clean Cu(111) surface, reaction C8H20NSi* + H2 → SiMe2(nBu)(NMe2) + H* at a full inhibitor layer of butyl(dimethylamino)dimethylsilane (bound by SiMe2(nBu)(NMe2) → SiC8H20N* + ½ H2; 1.3 per nm²), 1.48 nm² cell, gas at 10 Pa / transition-state theory on r2SCAN+rVV10 (remark: this method missed its lab check on layers' densities and losses) / Arrhenius activation energy of the surface reaction starting from the adsorbed state at 250 °C 0.55 eV / log10 of the prefactor of the reaction from the adsorbed state in s⁻¹ at 250 °C 10.2 / decadic logarithm of the rate coefficient in s⁻¹ for reaction out of the adsorbed state at 250 °C 4.9 / log10(k_−1/s⁻¹) for the reverse step at 250 °C -1.4 / Arrhenius activation energy of the gaseous product's desorption step, 250 °C 1.29 eV / log10(ν_des / s⁻¹) of the gaseous product at 250 °C 18.0
amorphous Ta2O5 at an OH density of 4.7 per nm² with adsorbed Mo(cht)(CO)2*, formed by loss of CO from Mo(cht)(CO)3, reaction Mo(cht)(CO)2* + H2 → Mo(cht)(CO)2(H2) (which leaves the surface), 1.27 nm² cell, gas at 10 Pa / transition-state theory on ωB97M-V//r2SCAN+rVV10 (remark: not checked against measurements; one patch of a glass that a learned potential made; the slab has a lower form) / Arrhenius activation energy of the surface reaction starting from the adsorbed state at 250 °C 0.84 eV / decadic logarithm of the rate coefficient in s⁻¹ for reaction out of the adsorbed state at 250 °C 4.7 / log10(k_−1/s⁻¹) for the reverse step at 250 °C 9.4 / Arrhenius activation energy of the gaseous product's desorption step, 250 °C 0.99 eV / log10 of the desorption rate constant of the gaseous product in s⁻¹ at 250 °C 9.2 / log10 of the reaction probability per impingement at T = 250 °C -9.2
clean W(110) surface, reaction C6H6N* + H2O → aniline + OH* at a full inhibitor layer of aniline (bound by aniline → C6H6N* + ½ H2; 2.7 per nm²), 1.48 nm² cell, gas at 10 Pa / transition-state theory on optB88-vdW//r2SCAN+rVV10 (remark: r2SCAN+rVV10 missed its lab check on layers' densities and losses) / Arrhenius activation energy of the surface reaction starting from the adsorbed state at 250 °C 0.38 eV / decadic logarithm of the rate coefficient in s⁻¹ for reaction out of the adsorbed state at 250 °C 7.4 / log10(k_−1/s⁻¹) for the reverse step at 250 °C 5.3 / Arrhenius activation energy of the gaseous product's desorption step, 250 °C 2.08 eV / log10 of the desorption rate constant of the gaseous product in s⁻¹ at 250 °C -0.1 / log10 of the reaction probability per impingement at T = 250 °C -10.6
model of the native oxide film on cobalt, wurtzite CoO(0001) with bridging OH at a surface density of 5.7 nm⁻², reaction Mo(PhEt)2 → Mo(PhEt)* + PhEt (Mo(PhEt)2 = bis(ethylbenzene)molybdenum), 1.40 nm² cell, gas at 10 Pa / transition-state theory on r2SCAN+rVV10 (remark: this method missed its lab check on sticking probabilities; a lower path may exist) / Arrhenius activation energy of the surface reaction starting from the adsorbed state at 250 °C 0.95 eV / log10 of the prefactor of the reaction from the adsorbed state in s⁻¹ at 250 °C 13.2 / decadic logarithm of the rate coefficient in s⁻¹ for reaction out of the adsorbed state at 250 °C 4.1 / log10(k_−1/s⁻¹) for the reverse step at 250 °C 1.7 / log10 of the reaction probability per impingement at T = 250 °C -4.5
amorphous HfO2 with 6.7 OH per nm², reaction Hf(NMe2)4 → HfC8H24N4(H)* (in which the surface's O-H bond parts, with what it took from the surface in brackets; Hf(NMe2)4 = tetrakis(dimethylamido)hafnium) at a full inhibitor layer of 1-hexyne (bound by BuCCH + OH* → C6H9* + H2O; 5.0 per nm²), less one molecule per cell,, 1.19 nm² cell, gas at 10 Pa / transition-state theory on rev-vdW-DF2//r2SCAN+rVV10 (remark: not checked against measurements; from a constrained structure, not a true saddle; one patch of a glass that a learned potential made; the top may be a constrained point on the way into the layer; with estimated vibrations) / Arrhenius activation energy of the surface reaction starting from the adsorbed state at 250 °C 0.60 eV / decadic logarithm of the rate coefficient in s⁻¹ for reaction out of the adsorbed state at 250 °C 1.7 / log10(k_−1/s⁻¹) for the reverse step at 250 °C 9.3 / log10(forward TOF / s⁻¹) at 250 °C, without the back reaction -7.7
bare Ru(0001), reaction Hf(NMe2)4 → C8H23HfN4* + H* (by C-H scission; Hf(NMe2)4 = tetrakis(dimethylamido)hafnium) at a full inhibitor layer of pentanenitrile (bound by BuCN → C5H8N* + ½ H2; 2.5 per nm²), 1.57 nm² cell, gas at 10 Pa / transition-state theory on optB88-vdW//r2SCAN+rVV10 (remark: not checked against measurements; with estimated vibrations) / Arrhenius activation energy of the surface reaction starting from the adsorbed state at 250 °C 0.47 eV / decadic logarithm of the rate coefficient in s⁻¹ for reaction out of the adsorbed state at 250 °C 4.1 / log10(k_−1/s⁻¹) for the reverse step at 250 °C 8.8 / log10 of the reaction probability per impingement at T = 250 °C -6.5
low-cristobalite SiO2(101) carrying 4.9 surface-bound NH2 species per nm², reaction N-H* + Hf(MeCp)2Me(OMe) → N-Hf(MeCp)2Me* + MeOH (Hf(MeCp)2Me(OMe) = methoxo(methyl)bis(methylcyclopentadienyl)hafnium), 1.63 nm² cell, gas at 10 Pa / transition-state theory on rev-vdW-DF2//r2SCAN+rVV10 (remark: this method missed its lab check on sticking probabilities; the slab has a lower form; the surface is metastable, as it has a lower form) / Arrhenius activation energy of the surface reaction starting from the adsorbed state at 250 °C 1.18 eV / decadic logarithm of the rate coefficient in s⁻¹ for reaction out of the adsorbed state at 250 °C -1.4 / log10(k_−1/s⁻¹) for the reverse step at 250 °C 13.0 / log10 of the reaction probability per impingement at T = 250 °C -13.2
O-Mo(NMe2)3* on amorphous TiO2 (4.1 OH nm⁻²) formed from Mo(NMe2)4 and O-H* by HNMe2 elimination, reaction Mo(NMe2)3* + H2 → MoH(NMe2)2* + HNMe2, 1.46 nm² cell, gas at 10 Pa / transition-state theory on rev-vdW-DF2//r2SCAN+rVV10 (remark: not checked against measurements; a lower path may exist; one patch of a glass that a learned potential made; the precursor's own reaction is doubtful) / Arrhenius activation energy of the surface reaction starting from the adsorbed state at 250 °C 0.79 eV / decadic logarithm of the rate coefficient in s⁻¹ for reaction out of the adsorbed state at 250 °C 2.0 / log10(k_−1/s⁻¹) for the reverse step at 250 °C 7.3 / log10(forward TOF / s⁻¹) at 250 °C, without the back reaction -5.5
bare TiN(100), reaction AlHMe2 → C2H6Al* + H* (by C-H scission, on the surface's metal atoms; AlHMe2 = hydridodimethylaluminium) at a full inhibitor layer of butanethiol (bound by BuSH → C4H9S* + ½ H2; 5.6 per nm²), less one molecule per cell,, 1.78 nm² cell, gas at 10 Pa / transition-state theory on rev-vdW-DF2//r2SCAN+rVV10 (remark: not checked against measurements; from a constrained structure, not a true saddle; the inhibitors move aside, over an unknown barrier; the reference layer relaxed to a lower form; with estimated vibrations) / Arrhenius activation energy of the surface reaction starting from the adsorbed state at 250 °C 1.23 eV / decadic logarithm of the rate coefficient in s⁻¹ for reaction out of the adsorbed state at 250 °C 1.3 / log10 of the reaction probability per impingement at T = 250 °C -9.7
β-Si3N4(0001) with 6.0 OH and 6.0 NH per nm², carrying the product of O-H* + Ru(acac)2(CO)2 → O-Ru(acac)(CO)2* + Hacac, reaction Ru(acac)(CO)2* + H2 → RuH(CO)2* + Hacac, 1.50 nm² cell, gas at 10 Pa / transition-state theory on optB88-vdW//r2SCAN+rVV10 (remark: not checked against measurements; the precursor's own reaction is doubtful; the slab has a lower form) / Arrhenius activation energy of the surface reaction starting from the adsorbed state at 250 °C 0.74 eV / decadic logarithm of the rate coefficient in s⁻¹ for reaction out of the adsorbed state at 250 °C 5.6 / log10(k_−1/s⁻¹) for the reverse step at 250 °C 4.1 / Arrhenius activation energy of the gaseous product's desorption step, 250 °C 1.31 eV / log10 of the desorption rate constant of the gaseous product in s⁻¹ at 250 °C 5.3 / log10 of the reaction probability per impingement at T = 250 °C -7.9
bare TaN(100) (cubic, distorted), reaction [C2H3O2]* + HfCl4 → Cl* + [C2H3O2]HfCl3* at a full inhibitor layer of acetic acid (bound by AcOH → C2H3O2* + ½ H2; 5.2 per nm²), 1.54 nm² cell, gas at 10 Pa / transition-state theory on r2SCAN+rVV10 (remark: not checked against measurements; its electronic state is in doubt; the ideal slab's distortion is peculiar to this cell; with estimated vibrations) / Arrhenius activation energy of the surface reaction starting from the adsorbed state at 250 °C 0.87 eV / log10 of the prefactor of the reaction from the adsorbed state in s⁻¹ at 250 °C 11.6 / decadic logarithm of the rate coefficient in s⁻¹ for reaction out of the adsorbed state at 250 °C 3.2 / log10(forward TOF / s⁻¹) at 250 °C, without the back reaction -6.8
Si(100)-(2×1) surface with one OH and one H per dimer and all OH groups aligned on one side of the row, reaction O-H* + RuCp2 → O-Ru(C5H5)* + CpH (RuCp2 = bis(cyclopentadienyl)ruthenium), 1.18 nm² cell, gas at 10 Pa / transition-state theory on r2SCAN+rVV10 (remark: this method missed its lab check on sticking probabilities; with estimated vibrations) / Arrhenius activation energy of the surface reaction starting from the adsorbed state at 250 °C 2.07 eV / log10 of the prefactor of the reaction from the adsorbed state in s⁻¹ at 250 °C 12.4 / decadic logarithm of the rate coefficient in s⁻¹ for reaction out of the adsorbed state at 250 °C -7.6 / log10(k_−1/s⁻¹) for the reverse step at 250 °C 4.6 / log10 of the reaction probability per impingement at T = 250 °C -17.2